Simulation summary

| crystal | system | functional | remark | change in adsorption energy from the clean surface (positive if weaker) [eV] |
|---|---|---|---|---|
| nitrogen adatom on the (0001) face of ruthenium with a pre-existing adlayer of 2.5 2,4-pentanedionate ligands per nm² | 1.59 nm² cell, acac: acetylacetonate | RPBE//rev-vdW-DF2 | the same calculation in rev-vdW-DF2 missed its lab check on clean surfaces; the clean surface's cell may differ in width | 0.03 |
| Rh(EtCp)(cod) adsorbed on Rh(211) precovered with 11.2 H per nm² | 1.78 nm² cell, cod: 1,5-cyclooctadiene | optB88-vdW//rev-vdW-DF2 | the same calculation in rev-vdW-DF2 missed its lab check on clean surfaces; an adsorbate's ring lies on the surface, and has nearly left its metal; an adsorbed state may be short-lived | 0.90 |
| H on hfac-precovered Ir(211) (2.2 hfac nm⁻²) | 1.82 nm² cell, hfac: hexafluoroacetylacetonate | rev-vdW-DF2 | this method missed its lab check on clean surfaces; the clean surface's cell may differ in width | 0.19 |
| Mo(acac)3 adsorbed on Mo(110) precovered with 11.4 Si per nm² | 1.75 nm² cell, acac: acetylacetonate | RPBE//rev-vdW-DF2 | the same calculation in rev-vdW-DF2 missed its lab check on clean surfaces; it binds differently on the clean surface | 2.99 |